First-principles data

When Ni5O7 [C2/m] (temperature: 300) is calculated with r2SCAN+U, the share of the heat-carrying phonons' scattering that is by four-phonon collisions at 300 K by the Boltzmann equation in r2SCAN+U is 3.1 % and the free path beyond which half of the heat is carried at 300 K by the Boltzmann equation in r2SCAN+U is 43.5 nm.
We ran PBEsol with the coupling to phonons, with spin-orbit coupling on D022 TaPt3 and found that its Sommerfeld coefficient γ, with spin-orbit coupling is 4.45 mJ/(mol K²).